Calculated properties

NaAg₁₅Ga₁₆Se₂₄S₈ (space group P1) was studied in HSE, where its calculated VBM–CBM gap equals 1.7 eV.